r²SCAN with semicore states run on amorphous InGaZnO4 of low density (4.75 g/cm³), Ga atom (bonded to 4 O at 1.81 to 1.93 Å), defect-free, quenched sample 4 (remark: such values missed their lab check; a learned potential made the glass) finished: quadrupole interaction constant C_Q of the ⁷¹Ga nucleus = 29.0 MHz
HSE06 on r²SCAN geometries run on amorphous form of Ga2O3, Ga atom (bonded to 4 O; 3.09 Å from the defect) at interstitial H (charge +1; as a hydroxyl; nearest metals Ga at 2.4 Å, Ga at 2.5 Å, Ga at 2.7 Å, Ga at 3.1 Å and Ga at 3.3 Å) (remark: such values missed their lab check; a learned potential made the glass; includes a lasting rearrangement of the glass) finished: quadrupole interaction constant C_Q of the ⁷¹Ga nucleus = 29.9 MHz
DFT (r2SCAN) run on amorphous indium gallium zinc oxide with an atomic ratio of In:Ga:Zn = 1:4:1, Ga atom (bonded to 4 O at 1.83 to 1.95 Å), defect-free, quenched sample 2 (remark: such values missed their lab check; a learned potential made the glass; the sign means little, as η is near 1) finished: quadrupole interaction constant C_Q of the ⁷¹Ga nucleus = 17.4 MHz, EFG asymmetry parameter η = 0.91
r²SCAN with semicore states run on amorphous indium gallium zinc oxide with an atomic ratio of In:Ga:Zn = 1:1:2, Ga atom (bonded to 4 O at 1.81 to 1.93 Å), defect-free, quenched sample 3 (remark: such values missed their lab check; a learned potential made the glass) finished: quadrupole interaction constant C_Q of the ⁷¹Ga nucleus = 21.6 MHz
DFT (r2SCAN) run on amorphous indium gallium zinc oxide with an atomic ratio of In:Ga:Zn = 1:2:1, Ga atom (bonded to 5 O; to 4 O without the defect; 2.99 Å from the defect) at interstitial H (charge -1; as a hydroxyl; nearest metals Ga at 2.3 Å, Zn at 2.3 Å, In at 2.6 Å, Ga at 2.8 Å and Ga at 3.0 Å) (remark: such values missed their lab check; a learned potential made the glass; it may ionize in a larger cell; metals trap two of the electrons, and in HSE06 such forms are almost never as stable as charge +1; the sign means little, as η is near 1) finished: quadrupole interaction constant C_Q of the ⁷¹Ga nucleus = -10.3 MHz, EFG asymmetry parameter η = 0.92
HSE06 on r²SCAN geometries run on amorphous indium gallium zinc oxide with an atomic ratio of In:Ga:Zn = 1:3:2, Ga atom (bonded to 4 O; 1.73 Å from the defect) at an O vacancy (charge +2; the missing O was bonded to 3 Ga; nearest metals Ga at 1.7 Å, Ga at 1.9 Å, Zn at 3.1 Å, Zn at 3.3 Å and Ga at 3.4 Å) (remark: such values missed their lab check; a learned potential made the glass; includes a lasting rearrangement of the glass) finished: quadrupole interaction constant C_Q of the ⁷¹Ga nucleus = 20.3 MHz
DFT (r2SCAN) run on In-Ga-O in the amorphous phase (In:Ga at. ratio 1:1), Ga atom (bonded to 6 O; 3.43 Å from the defect) at interstitial H (charge -1; as H on metal; nearest metals In at 1.8 Å, Ga at 2.1 Å, In at 2.3 Å, Ga at 3.3 Å and In at 3.4 Å) (remark: such values missed their lab check; a learned potential made the glass; usually not the lowest form at this charge) finished: quadrupole interaction constant C_Q of the ⁷¹Ga nucleus = 18.2 MHz, EFG asymmetry parameter η = 0.24
DFT (r2SCAN) run on amorphous indium gallium zinc oxide with an atomic ratio of In:Ga:Zn = 3:1:2, Ga atom (bonded to 4 O; 3.75 Å from the defect) at interstitial H (charge -1; as a hydroxyl; nearest metals In at 2.7 Å, In at 2.8 Å, In at 2.8 Å, Ga at 2.9 Å and Zn at 3.3 Å) (remark: such values missed their lab check; a learned potential made the glass; it may ionize in a larger cell; metals trap two of the electrons, and in HSE06 such forms are almost never as stable as charge +1) finished: quadrupole interaction constant C_Q of the ⁷¹Ga nucleus = 12.4 MHz, EFG asymmetry parameter η = 0.71
DFT (r2SCAN) run on amorphous indium gallium zinc oxide with an atomic ratio of In:Ga:Zn = 4:1:1, Ga atom (bonded to 4 O; 3.26 Å from the defect) at interstitial H (charge +1; as a hydroxyl; nearest metals In at 2.4 Å, In at 2.6 Å, In at 2.7 Å, Zn at 2.7 Å and In at 3.1 Å) (remark: such values missed their lab check; a learned potential made the glass) finished: quadrupole interaction constant C_Q of the ⁷¹Ga nucleus = 29.0 MHz, EFG asymmetry parameter η = 0.12
LAK on r²SCAN geometries run on amorphous In-Ga oxide (In:Ga = 1:2), Ga atom (bonded to 6 O at 1.89 to 2.28 Å), defect-free, quenched sample 2 (remark: such values missed their lab check; a learned potential made the glass; the sign means little, as η is near 1) finished: quadrupole interaction constant C_Q of the ⁷¹Ga nucleus = 13.2 MHz